Q: What does r2SCAN meta-GGA give for Mg5Zn (#189)?
A: The a-axis lattice constant is 5.374 Å, the lattice parameter c is 4.959 Å, the density ρ is 2.502 g/cc and the average nearest-neighbor distance is 3.025 Å.

Q: What does r2SCAN meta-GGA give for HfO2 (Pca21)?
A: The a-axis lattice constant is 5.222 Å, the unit-cell parameter b is 5.008 Å, the lattice parameter c is 5.037 Å, the density ρ is 10.61 g/cc, the average nearest-neighbor distance is 2.053 Å and the shortest Hf–neighbor distance in the first coordination shell is 2.025 Å.
When HfO2 (tetragonal, P42/nmc) is measured, the density is 10 g/cm³ (high-temperature form).